First-principles data

LuPtSn (space group P-62m) by PBEsol => calculated density 13.28 g/cm³, Fermi-level density of states 0.33 per eV per atom
Cs4PdPb4 (space group P4_2/n) by r2SCAN => calculated density 5.92 g/cm³, formation energy with respect to competing phases 32 meV/atom, cohesive energy of the solid 2.36 eV/atom
Zr3Ti2Si3 (space group P63/mcm) by PBE => calculated density 5.36 g/cm³, formation energy with respect to competing phases -36 meV/atom, cohesive energy of the solid 6.21 eV/atom, Fermi-level density of states 0.48 per eV per atom
MnVF6 (space group P2_1/c) by r2SCAN => calculated density 3.44 g/cm³, formation energy with respect to competing phases -17 meV/atom, cohesive energy of the solid 4.73 eV/atom
Ni3Pb2S2 (space group I2_13) by PBE => calculated density 8.16 g/cm³, formation energy with respect to competing phases -18 meV/atom, cohesive energy of the solid 4.09 eV/atom, Fermi-level density of states 0.52 per eV per atom; vs observed: Ni3Pb2S2 (shandite, β, R-3m): density 8.867 g/cm³ (298 K, X-ray density)
AgBiSeCl2 (space group Cmcm) by r2SCAN+rVV10 => calculated density 6.21 g/cm³, formation energy with respect to competing phases 1 meV/atom, cohesive energy of the solid 2.98 eV/atom
LiFe5O8 (lithium pentaferrite) (space group R3m) by r2SCAN+U => calculated density 4.68 g/cm³, formation energy with respect to competing phases 27 meV/atom; vs observed: LiFe5O8 (inverse spinel, P4332): density 4.752 g/cm³
PrCr2B6 (space group Immm) by PBE => calculated density 5.99 g/cm³, formation energy with respect to competing phases 22 meV/atom, Fermi-level density of states 0.48 per eV per atom
Rb2MnBr6 (space group Fm-3m) by r2SCAN+U => calculated density 4.08 g/cm³, formation energy with respect to competing phases 34 meV/atom
CoNbO4 (space group C2/m) by r2SCAN => calculated density 5.10 g/cm³, formation energy with respect to competing phases 38 meV/atom, cohesive energy of the solid 5.95 eV/atom
Rb2LiFeF6 (space group Fm-3m) by r2SCAN+U => calculated density 4.19 g/cm³, formation energy with respect to competing phases -8 meV/atom
LiRuO3 (space group P6_322) by r2SCAN => calculated density 5.76 g/cm³, formation energy with respect to competing phases 24 meV/atom, cohesive energy of the solid 4.72 eV/atom, Fermi-level density of states 0.06 per eV per atom
Ta2W2Co3 (space group P6/mmm) by r2SCAN => calculated density 15.57 g/cm³, formation energy with respect to competing phases 91 meV/atom, cohesive energy of the solid 6.60 eV/atom, Fermi-level density of states 0.55 per eV per atom
CuMg3O4 (space group C2/m) by r2SCAN => calculated density 4.41 g/cm³, formation energy with respect to competing phases 51 meV/atom, cohesive energy of the solid 4.92 eV/atom
CaZrNb2N4 (space group Pnnm) by r2SCAN => calculated density 6.72 g/cm³, formation energy with respect to competing phases -12 meV/atom, cohesive energy of the solid 6.54 eV/atom, Fermi-level density of states 0.014 per eV per atom
ottemannite ditin trisulfide by r2SCAN+rVV10 => calculated density 4.67 g/cm³, formation energy with respect to competing phases -1 meV/atom, cohesive energy of the solid 3.75 eV/atom; vs observed: density 4.87 g/cm³ (ottemannite, synthetic)